Simulation summary

## ScInB₂O₆ (space group R3̄)
HSE06 results
calculated E_g^dir: 6.301 eV
hole effective mass m_h* harmonically averaged over directions: 1.495 m_e

## Cu3Cd2AsO6 (space group C2/m)
r2SCAN results
mean atomic volume: 13.0 Å³ per atom

## PbHg2ZnTe4 (space group R3m)
LDA results
remark: doubtful: it includes the strain energy of another functional's geometry
E_f: -0.15 eV atom⁻¹

## TaRu₂Co (space group Pmm2)
PBEsol results
mean atomic volume: 13.5 Å³ per atom